| compound | space group | method | near-Fermi-level density of states (DOS, window half-width ≈ 0.4 eV) [states/eV per atom] | polycrystalline shear modulus in the Voigt-Reuss-Hill approximation [GPa] | VRH Young's modulus [GPa] | single-crystal elastic constant C11 [GPa] | single-crystal elastic constant C12 [GPa] | single-crystal elastic constant C44 [GPa] |
|---|---|---|---|---|---|---|---|---|
| cubic RhNiGe | F-43m | HSE06 | 0.350 | 60.15 | 163.1 | 287.1 | 138.1 | 52.11 |